DFT results

Within HSE06 on r²SCAN geometries, an O atom (bonded to 4 Ga; 3.88 Å from the defect) at an O vacancy holding two H (charge 0; as two H on metals; the missing O was bonded to 3 Ga; nearest metals Ga at 1.8 Å, Ga at 2.1 Å, Ga at 2.2 Å, Ga at 3.1 Å and Zn at 3.4 Å) in amorphous Ga-Zn oxide (Ga:Zn = 5:1) (remark: such values missed their lab check; a learned potential made the glass) is found to have a ¹⁷O quadrupolar coupling constant C_Q of -1.64 MHz.